Simulation summary

CaNi3(P2O7)2 (space group P2_1/c) by HSE06 -> calculated electronic band gap 5.56 eV